DFT results

r2SCAN-D4//ωB97X-D3(BJ) predicts that the gas-phase dissociative ionization e⁻ + BCl(NEtMe) → B(NEtMe)⁺ + Cl + 2 e⁻ (remark: not checked against measurements) has a thermochemical onset at 0 K of 11.77 eV. PBE0-D3(BJ)//ωB97X-D3(BJ) gives NH2⁻ formation from MgCl(NH2) by gas-phase DEA with loss of neutral MgCl (remark: not checked against measurements) a thermochemical onset at 0 K of 2.79 eV. r2SCAN-D4//ωB97X-D3(BJ) predicts that the gas-phase ion-pair formation e⁻ + SiPhCl2 → SiPhCl⁺ + Cl⁻ + e⁻ (remark: not checked against measurements) has a thermochemical onset at 0 K of 7.87 eV. ωB97M-V//ωB97X-D3(BJ) predicts that the gas-phase dissociative electron attachment e⁻ + SeS → Se⁻ + S (remark: not checked against measurements) has a thermochemical onset at 0 K of 1.77 eV. B2GP-PLYP-D3(BJ)//ωB97X-D3(BJ) predicts that the gas-phase dissociative electron attachment e⁻ + SeCl(NHMe) → Se(NHMe) + Cl⁻ (remark: not checked against measurements) has a thermochemical onset at 0 K of -1.02 eV. B2GP-PLYP-D3(BJ)//ωB97X-D3(BJ) predicts that the electron-induced heterolytic cleavage RuHF2 → RuHF⁺ + F⁻ in the gas phase (remark: not checked against measurements) has a thermochemical onset at 0 K of 10.37 eV. ωB97M-V//ωB97X-D3(BJ) predicts that dissociative electron capture by gaseous FeCl(CO)4 to give Fe(CO)4 + Cl⁻ (remark: not checked against measurements; a ground state's spin is unsure) has a thermochemical onset at 0 K of -0.35 eV. PBE0-D3(BJ)//ωB97X-D3(BJ) gives the gas-phase ion-pair formation e⁻ + CHF2OCH3 → CH3OCF2⁺ + H⁻ + e⁻ (parent molecule: difluoromethyl methyl ether) (remark: not checked against measurements) a thermochemical onset at 0 K of 10.87 eV. B2GP-PLYP-D3(BJ)//ωB97X-D3(BJ) predicts that the gas-phase dissociative electron attachment e⁻ + Mg(OMe)2 → Mg(OMe)⁻ + OCH3 (remark: not checked against measurements) has a thermochemical onset at 0 K of 2.95 eV. CCSD(T)//ωB97X-D3(BJ) gives dissociative electron capture by gaseous TiOCl to give TiCl + O⁻ (remark: not checked against measurements; some of this molecule's thresholds have a large triples correction) a thermochemical onset at 0 K of 5.83 eV. r2SCAN-D4//ωB97X-D3(BJ) gives the gas-phase dissociative electron attachment e⁻ + TaF5(SMe2) → TaF4(SMe2) + F⁻ (remark: not checked against measurements) a thermochemical onset at 0 K of 3.04 eV. PBE0-D3(BJ)//ωB97X-D3(BJ) gives the gas-phase ion-pair formation e⁻ + GaMe → Ga⁺ + CH3⁻ + e⁻ (remark: not checked against measurements) a thermochemical onset at 0 K of 8.72 eV. PBE0-D3(BJ)//ωB97X-D3(BJ) gives the gas-phase ion-pair formation e⁻ + GaMe(vinyl) → Ga(vinyl)⁺ + CH3⁻ + e⁻ (remark: not checked against measurements) a thermochemical onset at 0 K of 9.27 eV. r2SCAN-D4//ωB97X-D3(BJ) predicts that the reaction GeH3(OH)(g) + e⁻ → GeH2(OH)⁺(g) + H(g) + 2e⁻ (remark: not checked against measurements) has a thermochemical onset at 0 K of 11.02 eV. ωB97M-V//ωB97X-D3(BJ) gives the gas-phase dissociative electron attachment e⁻ + ReO3(OMe) → ReO2(OMe)⁻ + O (remark: not checked against measurements) a thermochemical onset at 0 K of 3.91 eV. CCSD(T)//ωB97X-D3(BJ) predicts that H atom elimination from HNiPr2 upon gas-phase electron capture to leave the (CH3)2CHNHCH(CH2)CH3⁻ anion (parent molecule: diisopropylamine) (remark: not checked against measurements) has a thermochemical onset at 0 K of 3.90 eV.